Relaxed structures from a DFT study of interstitial H near the interface of amorphous SiO2 on β-Ga2O3(-201)

They can include metastable forms and reference structures, such as a clean host or a free molecule. Learned potentials proposed many of the starting structures, and made any amorphous part.

A periodic cell (Ga60HO156Si33, net moment 1 μB), relaxed in HSE06:
250
Lattice="10.5862 0 0 0.3246 10.5813 0 0 0 27.0751" pbc="T T T"
Ga 4.083 6.841 0.335
Ga 7.99 0.578 0.389
Ga 10.147 2.712 0.491
Ga 1.803 4.732 0.796
O 3.53 5.174 0.903
O 5.802 7.179 0.929
O 8.035 9.379 0.9
O 8.947 6.611 1.048
O 9.696 0.993 1.103
O 1.314 3.047 1.118
O 2.119 0.386 1.209
Ga 6.361 8.842 1.337
O 10.767 8.913 1.31
O 6.91 1.646 1.395
O 3.007 8.005 1.398
O 4.092 2.402 1.476
O 9.119 3.887 1.527
O 6.298 4.487 1.483
O 0.748 6.027 1.538
O 5.123 10.115 1.517
Ga 7.476 3.236 2.236
Ga 5.291 1.229 2.332
Ga 4.571 4.077 2.254
Ga 9.002 8.459 2.301
Ga 0.085 0.06 2.44
Ga 2.433 2.096 2.373
Ga 6.558 6.111 2.36
Ga 1.426 7.559 2.411
Ga 3.503 9.632 2.406
Ga 9.672 5.443 2.514
O 7.175 8.009 2.992
O 0.799 1.522 3.38
O 2.94 3.687 3.373
O 5.061 5.684 3.413
O 10.053 7.273 3.4
O 1.69 9.329 3.35
O 9.478 9.986 3.392
O 3.478 0.757 3.455
O 5.762 2.879 3.457
O 7.956 5.349 3.452
O 6.339 0.109 3.632
O 8.519 2.285 3.639
O 10.716 4.4 3.721
O 2.286 6.511 3.728
O 4.51 8.547 3.668
Ga 7.994 0.624 4.183
Ga 10.213 2.705 4.187
Ga 3.999 6.885 4.245
Ga 1.835 4.808 4.259
Ga 6.16 9.061 4.261
Ga 3.407 0.944 5.297
Ga 5.592 3.075 5.266
Ga 7.774 5.222 5.293
Ga 9.938 7.316 5.276
Ga 1.546 9.419 5.252
O 1.034 7.757 5.839
O 3.221 9.844 5.848
O 5.09 1.404 5.877
O 7.281 3.55 5.859
O 9.463 5.648 5.886
O 0.057 0.029 6.035
O 6.584 6.406 6.034
O 8.734 8.494 6.012
O 7.883 0.718 6.057
O 2.262 2.14 6.1
O 10.09 2.814 6.067
O 4.436 4.244 6.089
O 1.68 4.911 6.107
O 3.834 7.02 6.092
O 6.013 9.158 6.083
Ga 9.384 10.035 7.033
Ga 6.088 0.364 7.132
Ga 0.693 1.562 7.082
Ga 8.295 2.461 7.075
Ga 2.895 3.665 7.128
Ga 10.5 4.544 7.109
Ga 5.049 5.787 7.089
Ga 2.079 6.665 7.089
Ga 7.199 7.918 7.099
Ga 4.231 8.802 7.119
O 9.491 1.226 8.088
O 3.27 5.415 8.121
O 0.529 6.085 8.119
O 5.435 7.547 8.088
O 2.673 8.207 8.097
O 7.606 9.678 8.08
O 4.848 10.357 8.116
O 6.768 1.883 8.168
O 1.093 3.317 8.161
O 8.941 3.955 8.161
O 1.694 0.491 8.33
O 6.091 4.724 8.323
O 8.242 6.817 8.3
O 10.405 8.953 8.254
O 3.917 2.615 8.391
Ga 9.934 7.279 8.827
Ga 7.768 5.15 8.907
Ga 1.506 9.394 8.857
Ga 3.371 0.946 8.972
Ga 5.596 3.068 8.969
Ga 9.349 1.333 9.928
Ga 7.428 9.813 9.948
Ga 0.952 3.42 10.036
Ga 3.129 5.518 9.975
Ga 5.269 7.664 9.951
O 6.989 8.087 10.403
O 9.149 10.245 10.406
O 4.819 5.965 10.473
O 0.41 1.769 10.584
O 2.628 3.875 10.616
O 9.825 7.3 10.682
O 4.189 8.907 10.686
O 1.316 9.409 10.692
O 5.981 0.357 10.825
O 3.145 1.139 10.788
O 5.628 3.238 10.826
O 7.666 5.197 10.783
O 2.035 6.76 10.773
O 10.363 4.57 10.936
O 8.319 2.284 11.264
Ga 7.975 7.033 11.604
Ga 10.221 9.165 11.603
Ga 0.497 6.179 11.688
Ga 2.7 8.362 11.741
Ga 5.735 4.919 11.805
Ga 1.488 0.693 11.903
Ga 6.42 1.835 11.973
Ga 3.538 2.791 12.014
Ga 8.772 4.134 11.983
Ga 4.664 10.445 11.951
O 8.645 8.643 12.453
O 10.379 0.162 12.636
O 6.367 6.47 12.629
O 2.939 9.997 12.68
O 4.758 1.582 12.776
O 4.194 4.412 12.834
O 0.69 7.854 12.835
Ga 9.123 1.405 12.912
O 1.925 2.302 12.927
O 8.962 5.945 12.944
O 1.417 5.154 13.019
O 3.65 7.279 13.015
O 6.974 3.682 13.176
O 5.696 9.368 13.181
O 7.485 0.739 13.339
O 9.687 3.096 13.342
Ga 7.473 9.509 13.522
Ga 3.092 5.676 13.583
Ga 0.84 3.535 13.733
Ga 5.384 7.633 13.721
Si 8.403 6.572 14.413
O 7.382 7.849 14.518
Si 0.547 7.877 14.465
Si 6.982 3.866 14.828
O 9.766 7.219 15.04
O 0.854 9.373 14.958
O 1.651 6.855 15.065
O 7.79 5.252 15.16
O 0.755 4.179 15.447
O 4.842 7.248 15.414
O 7.645 2.55 15.528
O 5.497 3.978 15.505
O 9.261 0.405 15.631
O 3.143 5.161 15.656
Si 1.503 5.49 15.95
Si 0.486 10.444 16.102
O 1.158 1.138 16.302
Si 8.108 1.279 16.401
O 3.24 2.802 16.439
Si 4.182 4.106 16.415
Si 4.872 8.039 16.773
O 3.918 9.374 16.847
O 6.872 0.363 16.92
O 6.396 8.493 17.154
Si 2.127 2.003 17.298
O 0.94 5.925 17.374
O 0.504 9.567 17.447
O 8.919 1.748 17.707
O 4.495 4.591 17.936
O 4.275 7.155 18.014
Si 6.758 9.8 18.018
O 3.037 1.058 18.211
O 8.105 4.156 18.213
O 1.307 2.943 18.337
Si 3.816 10.113 18.294
O 9.154 6.429 18.739
Si 4.881 5.914 18.828
Si 10.774 6.27 18.763
O 5.366 10.13 18.836
Si 8.465 2.736 18.876
O 6.483 6.125 18.853
Si 0.996 9.212 18.943
O 7.991 9.532 19.044
Si 7.912 5.47 19.138
O 2.583 9.457 19.143
O 0.77 7.659 19.29
O 7.103 2.193 19.568
Si 0.639 3.448 19.732
O 0.562 5.06 19.747
O 9.733 2.835 19.867
O 10.549 10.085 19.851
O 4.309 5.897 20.345
Si 9.003 9.792 20.29
O 7.919 4.976 20.678
O 8.1 0.442 21.142
Si 6.949 1.555 21.056
O 1.433 3.061 21.061
O 5.48 0.917 21.246
O 9.103 8.557 21.333
O 3.325 10.277 21.72
Si 7.305 4.343 22.041
Si 4.406 5.59 21.951
O 7.329 2.727 22.094
Si 4.149 0.807 22.157
O 3.536 2.281 22.242
O 5.743 4.716 22.169
Si 2.347 3.342 22.354
O 3.047 4.796 22.356
O 0.876 8.808 22.572
Si 9.815 8.645 22.794
Si 2.167 9.793 22.817
O 4.544 6.861 22.951
O 8.248 4.9 23.216
O 1.219 0.623 23.252
O 9.311 7.31 23.564
O 9.241 9.946 23.574
O 4.633 0.452 23.651
O 1.448 3.138 23.723
O 3.064 9.216 24.025
Si 8.269 6.205 24.167
Si 0.888 1.735 24.348
O 6.739 6.629 24.342
Si 5.216 7.155 24.432
O 9.873 1.662 24.538
Si 4.416 9.898 24.643
O 5.5 8.734 24.723
Si 8.97 0.332 24.869
H 0.347 4.619 25.587
O 8.8 5.774 25.621
O 4.261 6.635 25.608
O 7.658 0.771 25.664
O 1.607 1.419 25.777
O 10.034 10.002 25.996
O 4.094 10.564 26.081
O 10.659 7.495 26.214
O 1.861 9.397 26.375
O 0.419 5.013 26.465
Si 2.281 0.222 26.661
Si 0.378 8.961 26.742
Si 9.813 6.248 26.778

A periodic cell (Ga60HO156Si33, net moment 1 μB), relaxed in HSE06:
250
Lattice="10.5862 0 0 0.3246 10.5813 0 0 0 27.0751" pbc="T T T"
Ga 1.892 4.809 0.319
Ga 4.163 6.788 0.293
Ga 8.024 0.564 0.379
O 5.856 7.172 0.938
O 8.062 9.375 0.918
O 9.794 0.927 0.956
O 1.513 3.095 0.997
O 3.61 5.2 1.015
O 8.85 6.569 1.121
O 2.089 0.338 1.204
Ga 10.423 2.586 1.341
Ga 6.388 8.834 1.346
O 10.766 8.816 1.286
O 7.003 1.626 1.434
O 3.067 7.992 1.373
O 4.212 2.387 1.464
O 6.368 4.474 1.491
O 0.797 5.889 1.502
O 5.155 10.111 1.549
O 9.15 3.798 1.646
Ga 4.614 4.106 2.239
Ga 5.373 1.208 2.331
Ga 2.563 2.131 2.309
Ga 7.474 3.23 2.335
Ga 1.513 7.414 2.304
Ga 9.023 8.405 2.307
Ga 6.634 6.102 2.356
Ga 3.522 9.606 2.409
Ga 0.479 10.507 2.361
Ga 9.754 5.43 2.509
O 7.205 7.998 3.016
O 0.644 1.672 3.067
O 1.712 9.316 3.335
O 9.524 9.966 3.349
O 3.42 0.753 3.447
O 3.039 3.615 3.439
O 10.084 7.224 3.399
O 5.822 2.859 3.471
O 8.007 5.301 3.471
O 5.154 5.669 3.454
O 6.367 0.092 3.655
O 8.548 2.238 3.692
O 0.18 4.356 3.741
O 2.332 6.484 3.727
O 4.527 8.536 3.679
Ga 8.04 0.565 4.195
Ga 1.898 4.768 4.231
Ga 4.048 6.857 4.239
Ga 10.205 2.708 4.285
Ga 6.18 9.038 4.268
Ga 1.571 9.389 5.238
Ga 3.418 0.935 5.291
Ga 5.615 3.062 5.275
Ga 7.794 5.208 5.304
Ga 9.966 7.283 5.269
O 1.057 7.739 5.84
O 3.24 9.832 5.846
O 5.101 1.388 5.872
O 7.306 3.533 5.878
O 9.488 5.622 5.902
O 0.082 0.029 6.003
O 6.612 6.393 6.049
O 8.764 8.473 6.005
O 7.907 0.69 6.067
O 2.256 2.123 6.087
O 10.109 2.795 6.117
O 4.461 4.228 6.101
O 1.707 4.893 6.097
O 3.862 7.006 6.089
O 6.035 9.144 6.088
Ga 9.411 10.015 7.03
Ga 6.105 0.342 7.127
Ga 0.718 1.537 7.111
Ga 8.304 2.444 7.104
Ga 2.91 3.653 7.121
Ga 10.526 4.538 7.132
Ga 5.07 5.777 7.096
Ga 2.107 6.644 7.078
Ga 7.224 7.905 7.104
Ga 4.251 8.786 7.115
O 9.512 1.203 8.095
O 3.289 5.401 8.123
O 0.557 6.075 8.127
O 5.454 7.535 8.091
O 2.696 8.187 8.095
O 7.628 9.66 8.08
O 4.867 10.341 8.117
O 6.777 1.863 8.172
O 1.116 3.305 8.17
O 8.962 3.938 8.184
O 10.432 8.94 8.248
O 1.719 0.467 8.336
O 6.111 4.71 8.328
O 8.266 6.804 8.305
O 3.929 2.597 8.384
Ga 9.956 7.269 8.83
Ga 7.786 5.14 8.915
Ga 1.533 9.369 8.864
Ga 3.395 0.929 8.979
Ga 5.605 3.058 8.969
Ga 9.365 1.323 9.937
Ga 7.437 9.808 9.946
Ga 0.965 3.417 10.045
Ga 3.14 5.516 9.975
Ga 5.277 7.661 9.952
O 6.996 8.084 10.404
O 9.158 10.236 10.405
O 4.829 5.962 10.474
O 0.426 1.764 10.584
O 2.642 3.872 10.618
O 9.835 7.297 10.684
O 4.193 8.906 10.682
O 1.325 9.4 10.694
O 5.988 0.355 10.817
O 3.156 1.135 10.79
O 5.636 3.234 10.823
O 7.675 5.195 10.787
O 2.043 6.757 10.771
O 10.374 4.568 10.942
O 8.329 2.281 11.263
Ga 7.982 7.032 11.606
Ga 10.229 9.161 11.605
Ga 0.507 6.178 11.692
Ga 2.708 8.361 11.743
Ga 5.745 4.917 11.807
Ga 1.496 0.695 11.91
Ga 4.67 10.446 11.95
Ga 6.427 1.832 11.966
Ga 3.547 2.793 12.019
Ga 8.78 4.135 11.986
O 8.651 8.641 12.456
O 10.384 0.165 12.631
O 6.372 6.473 12.631
O 2.945 9.996 12.683
O 4.767 1.582 12.776
O 4.201 4.414 12.834
O 0.692 7.856 12.835
Ga 9.128 1.406 12.917
O 1.931 2.306 12.93
O 8.965 5.945 12.948
O 1.424 5.158 13.025
O 3.654 7.277 13.012
O 6.974 3.692 13.165
O 5.701 9.37 13.173
O 7.488 0.74 13.334
O 9.692 3.096 13.344
Ga 7.478 9.511 13.521
Ga 3.101 5.676 13.59
Ga 0.844 3.539 13.739
Ga 5.388 7.638 13.719
Si 8.397 6.577 14.412
Si 0.538 7.889 14.465
O 7.379 7.856 14.52
Si 6.966 3.878 14.817
O 0.827 9.394 14.942
O 9.76 7.224 15.04
O 1.644 6.878 15.073
O 7.773 5.261 15.156
O 0.742 4.195 15.447
O 4.832 7.268 15.409
O 7.631 2.564 15.51
O 5.475 3.979 15.484
O 9.236 0.418 15.642
O 3.13 5.173 15.644
Si 1.488 5.509 15.949
Si 0.466 10.457 16.095
O 1.129 1.159 16.29
Si 8.074 1.295 16.395
O 3.21 2.82 16.444
Si 4.167 4.114 16.403
Si 4.849 8.061 16.767
O 3.899 9.398 16.84
O 6.825 0.386 16.891
O 6.37 8.516 17.162
Si 2.089 2.024 17.297
O 0.916 5.94 17.371
O 0.502 9.57 17.431
O 8.849 1.774 17.716
O 4.496 4.606 17.914
O 4.24 7.169 17.993
Si 6.726 9.836 18.008
O 2.992 1.073 18.211
O 8.02 4.188 18.229
O 1.254 2.953 18.333
Si 3.79 10.134 18.29
O 9.123 6.438 18.743
Si 4.85 5.934 18.812
Si 10.744 6.285 18.761
O 5.338 10.169 18.831
Si 8.388 2.765 18.88
O 6.446 6.176 18.874
Si 0.982 9.225 18.933
O 7.97 9.599 19.025
O 2.569 9.46 19.14
Si 7.868 5.504 19.16
O 0.737 7.678 19.285
O 7.032 2.226 19.59
Si 0.579 3.462 19.725
O 0.536 5.075 19.742
O 10.542 10.126 19.82
O 9.664 2.877 19.855
O 4.244 5.891 20.308
Si 8.994 9.854 20.26
O 7.875 5.026 20.708
O 8.129 0.514 21.122
Si 6.934 1.585 21.083
O 1.336 3.053 21.065
O 5.509 0.868 21.328
O 9.08 8.607 21.287
O 3.333 10.28 21.717
Si 4.32 5.611 21.917
O 3.521 2.314 22.083
O 7.278 2.775 22.114
Si 7.248 4.393 22.07
Si 4.124 0.84 22.158
O 5.681 4.773 22.177
Si 2.307 3.332 22.317
O 2.975 4.795 22.312
O 0.881 8.811 22.488
Si 9.828 8.679 22.727
Si 2.145 9.81 22.779
O 4.351 6.914 22.881
O 1.141 0.624 23.189
O 8.202 4.925 23.266
O 9.357 7.327 23.484
O 9.273 9.987 23.519
O 4.47 0.604 23.718
O 1.482 3.088 23.716
O 6.676 6.846 23.843
Si 8.171 6.357 24.036
O 2.993 9.267 24.035
Si 0.906 1.705 24.345
Si 5.172 7.247 24.273
O 5.46 8.821 24.576
Si 4.35 9.951 24.639
O 9.903 1.645 24.656
Si 8.995 0.288 24.874
O 8.34 6.187 25.623
O 4.427 6.656 25.56
O 7.686 0.748 25.665
O 1.634 1.321 25.745
H 9.834 4.258 25.749
O 9.978 9.823 25.936
O 4.072 10.459 26.144
O 10.608 7.306 26.266
O 1.81 9.297 26.374
O 10.215 4.733 26.494
Si 2.236 0.122 26.659
Si 9.501 6.212 26.73
Si 0.336 8.806 26.705

A periodic cell (Ga60HO156Si33, charge -1), relaxed in HSE06:
250
Lattice="10.5862 0 0 0.3246 10.5813 0 0 0 27.0751" pbc="T T T"
Ga 4.199 6.799 0.343
Ga 8.025 0.613 0.38
Ga 1.906 4.858 0.373
Ga 10.262 2.987 0.648
O 9.792 1.166 0.823
O 8.078 9.419 0.92
O 1.458 3.156 1.017
O 5.895 7.19 0.97
O 3.624 5.236 1.085
O 8.874 6.516 1.139
O 2.026 0.324 1.186
O 10.753 8.87 1.263
O 6.963 1.637 1.437
O 3.089 8.014 1.371
Ga 6.416 8.862 1.372
O 4.146 2.413 1.485
O 6.381 4.471 1.528
O 5.154 10.12 1.538
O 0.865 5.927 1.586
O 9.163 3.789 1.838
Ga 0.177 0.106 2.239
Ga 5.313 1.225 2.344
Ga 2.466 2.192 2.331
Ga 4.614 4.118 2.264
Ga 9.07 8.463 2.298
Ga 7.473 3.204 2.366
Ga 6.682 6.108 2.365
Ga 1.538 7.477 2.357
Ga 3.531 9.616 2.418
Ga 9.778 5.462 2.547
O 7.248 8.05 3.026
O 0.793 1.587 3.245
O 1.73 9.307 3.306
O 9.565 10.07 3.264
O 3.475 0.761 3.429
O 10.108 7.287 3.416
O 5.8 2.866 3.485
O 3.038 3.641 3.471
O 8.028 5.393 3.525
O 5.197 5.684 3.487
O 6.372 0.116 3.665
O 4.555 8.552 3.69
O 8.513 2.265 3.764
O 0.181 4.433 3.824
O 2.366 6.53 3.776
Ga 8.055 0.574 4.188
Ga 10.229 2.725 4.158
Ga 1.91 4.814 4.24
Ga 4.089 6.873 4.255
Ga 6.206 9.06 4.274
Ga 1.572 9.403 5.189
Ga 3.426 0.946 5.266
Ga 5.614 3.079 5.284
Ga 7.796 5.232 5.327
Ga 9.97 7.298 5.275
O 3.232 9.851 5.843
O 5.1 1.407 5.888
O 7.291 3.564 5.908
O 1.054 7.767 5.861
O 0.087 0.013 6.014
O 9.478 5.662 5.954
O 8.763 8.489 6.012
O 7.907 0.688 6.072
O 2.289 2.131 6.103
O 10.12 2.804 6.07
O 4.47 4.247 6.121
O 1.724 4.918 6.118
O 6.613 6.41 6.086
O 3.876 7.03 6.11
O 6.038 9.161 6.099
Ga 9.421 10.022 7.026
Ga 6.112 0.355 7.123
Ga 0.72 1.547 7.056
Ga 8.331 2.45 7.063
Ga 2.918 3.665 7.121
Ga 10.541 4.535 7.103
Ga 5.073 5.795 7.113
Ga 2.11 6.664 7.08
Ga 7.225 7.923 7.117
Ga 4.249 8.805 7.108
O 9.52 1.21 8.081
O 3.301 5.42 8.135
O 0.57 6.076 8.144
O 5.456 7.558 8.109
O 2.701 8.204 8.11
O 7.627 9.668 8.093
O 4.868 10.355 8.124
O 6.797 1.87 8.177
O 1.124 3.313 8.163
O 8.978 3.935 8.185
O 1.706 0.494 8.337
O 8.262 6.822 8.335
O 10.422 8.953 8.272
O 3.934 2.619 8.403
O 6.112 4.728 8.355
Ga 9.965 7.269 8.825
Ga 7.801 5.139 8.902
Ga 1.53 9.391 8.851
Ga 3.388 0.947 8.963
Ga 5.621 3.06 8.963
Ga 9.361 1.339 9.911
Ga 7.435 9.821 9.947
Ga 0.963 3.425 10.025
Ga 3.143 5.525 9.974
Ga 5.279 7.674 9.956
O 6.992 8.103 10.433
O 9.151 10.261 10.424
O 4.825 5.98 10.495
O 0.412 1.781 10.591
O 2.633 3.886 10.626
O 9.839 7.306 10.688
O 4.2 8.914 10.701
O 1.329 9.415 10.693
O 5.988 0.36 10.832
O 3.152 1.142 10.786
O 5.632 3.238 10.828
O 7.678 5.199 10.787
O 2.052 6.766 10.786
O 10.379 4.576 10.941
O 8.326 2.292 11.255
Ga 7.991 7.033 11.601
Ga 10.232 9.169 11.598
Ga 0.511 6.184 11.687
Ga 2.708 8.369 11.746
Ga 5.748 4.921 11.803
Ga 1.496 0.697 11.895
Ga 6.422 1.842 11.973
Ga 3.546 2.794 12.004
Ga 8.787 4.138 11.973
Ga 4.67 10.45 11.951
O 8.665 8.639 12.469
O 10.39 0.166 12.637
O 6.381 6.467 12.645
O 2.944 10.005 12.687
O 4.761 1.585 12.78
O 4.204 4.413 12.836
O 0.696 7.854 12.838
Ga 9.129 1.409 12.883
O 1.933 2.306 12.927
O 8.965 5.942 12.949
O 1.421 5.163 13.03
O 3.654 7.286 13.028
O 6.966 3.68 13.174
O 5.7 9.375 13.19
O 7.494 0.744 13.333
O 9.688 3.097 13.337
Ga 7.48 9.514 13.514
Ga 3.102 5.676 13.575
Ga 0.842 3.536 13.724
Ga 5.393 7.637 13.724
Si 8.391 6.572 14.408
Si 0.534 7.878 14.464
O 7.38 7.857 14.525
Si 6.962 3.869 14.821
O 0.823 9.382 14.946
O 9.757 7.212 15.041
O 1.64 6.872 15.082
O 7.768 5.255 15.158
O 0.742 4.181 15.439
O 4.838 7.249 15.416
O 7.625 2.555 15.521
O 5.474 3.971 15.5
O 9.226 0.399 15.647
O 3.127 5.162 15.652
Si 1.485 5.495 15.944
Si 0.457 10.446 16.094
O 1.121 1.148 16.284
Si 8.067 1.28 16.397
O 3.208 2.806 16.449
Si 4.161 4.105 16.411
Si 4.847 8.04 16.773
O 3.894 9.377 16.843
O 6.818 0.371 16.897
O 6.366 8.498 17.17
Si 2.082 2.009 17.293
O 0.908 5.916 17.368
O 0.498 9.563 17.433
O 8.846 1.75 17.719
O 4.482 4.591 17.927
O 4.237 7.153 18.004
Si 6.721 9.82 18.014
O 2.978 1.052 18.207
O 8.001 4.152 18.228
O 1.243 2.936 18.327
Si 3.781 10.114 18.291
O 9.112 6.405 18.731
Si 4.843 5.916 18.827
Si 10.733 6.261 18.754
O 5.33 10.155 18.832
Si 8.377 2.734 18.887
O 6.441 6.153 18.873
Si 0.973 9.205 18.933
O 7.964 9.573 19.029
O 2.561 9.437 19.139
Si 7.859 5.471 19.158
O 0.724 7.656 19.273
O 7.026 2.18 19.594
Si 0.572 3.442 19.723
O 0.525 5.055 19.738
O 10.533 10.098 19.825
O 9.658 2.854 19.855
O 4.249 5.88 20.327
Si 8.988 9.813 20.271
O 7.87 4.985 20.7
O 8.123 0.473 21.129
Si 6.928 1.543 21.093
O 1.339 3.034 21.052
O 5.507 0.823 21.344
O 9.077 8.555 21.281
O 3.33 10.237 21.709
Si 4.33 5.578 21.939
O 3.517 2.279 22.053
O 7.279 2.736 22.111
Si 7.254 4.355 22.072
Si 4.11 0.803 22.162
O 5.686 4.729 22.173
Si 2.306 3.298 22.314
O 2.982 4.759 22.315
O 0.873 8.769 22.477
Si 9.821 8.621 22.732
Si 2.138 9.765 22.775
O 4.386 6.865 22.917
O 1.144 0.583 23.175
O 8.214 4.882 23.25
O 9.373 7.269 23.49
O 9.248 9.931 23.502
O 4.427 0.585 23.729
O 1.473 3.04 23.696
O 6.715 6.8 23.904
O 2.99 9.212 24.021
Si 8.211 6.28 24.08
Si 0.886 1.664 24.332
Si 5.213 7.22 24.308
O 5.473 8.812 24.542
O 9.892 1.56 24.646
Si 4.333 9.911 24.64
Si 8.976 0.212 24.875
O 8.401 6.076 25.646
O 4.473 6.67 25.608
O 7.671 0.703 25.655
O 1.62 1.293 25.733
O 9.937 9.712 25.908
H 2.101 5.245 25.975
O 4.033 10.403 26.144
O 10.628 7.184 26.319
O 1.769 9.254 26.34
Si 2.19 0.074 26.648
O 10.197 4.535 26.651
Si 0.308 8.711 26.693
Si 9.552 6.016 26.774
